Simulation summary

At the GGA-PBEsol level, the (101̄0) Hf₂VC₃ surface (P3̄m1) (10.9 Å thick film) shows an electronic density of states near the Fermi level (within about 0.2 eV) of 0.519 states/eV per atom.
At the HISS level, the (112̄0) SrLaPt₂P₂ surface (P3̄m1) (6.2 Å thick film) shows an electronic density of states near the Fermi level (within about 0.2 eV) of 0.493 states/eV per atom.
According to MS-PBEl, the (110) Ca₂Mg₃La surface (P4/mmm) (11.0 Å thick film) has an electronic density of states near the Fermi level (within about 0.2 eV) of 0.990 states/eV per atom.
At the GGA-PBEsol level, the (100) surface of YAu2Ga2 (I4/mmm) (6.0 Å film) shows an electronic density of states near the Fermi level (within about 0.2 eV) of 0.658 states/eV per atom.
According to r²SCAN, a sheet of TcCl3 (C2/m) (2 layers) has an electronic density of states near the Fermi level (within about 0.2 eV) of 0.778 states/eV per atom.
According to r²SCAN, the (101) surface of Y5Zn (P4/mmm) (10.2 Å film) has an electronic density of states near the Fermi level (within about 0.2 eV) of 1.434 states/eV per atom.
According to HSE03, the (11-20) surface of TiTaNb2C3 (R3m) (6.2 Å film) has an electronic density of states near the Fermi level (within about 0.2 eV) of 0.519 states/eV per atom.
According to HSE, the (101̄1) Ta₇Cr₆ surface (R3̄m) (12.6 Å thick film) has an electronic density of states near the Fermi level (within about 0.2 eV) of 0.607 states/eV per atom.
At the HSE level, a (110) surface slab of ruthenium diboride (t ≈ 7 Å, outermost B atoms replaced with Al) shows an electronic density of states near the Fermi level (within about 0.2 eV) of 0.108 states/eV per atom.
At the LDA level, TaNi₅ (Cmmm) shows an electronic density of states near the Fermi level (within about 0.2 eV) of 0.785 states/eV per atom.
According to r²SCAN, WCo₂Ni (I4̄m2) has an electronic density of states near the Fermi level (within about 0.2 eV) of 0.667 states/eV per atom, an average band velocity magnitude at E_F of 2.687 10⁵ m/s, a spin polarization near the Fermi level of 9.20 % and a maximum local spin moment of 1.477 μ_B.
According to HSE, the (100) Pt₂Au₃Ag₂ surface (C2/m) (9.5 Å thick film) has an electronic density of states near the Fermi level (within about 0.2 eV) of 0.281 states/eV per atom.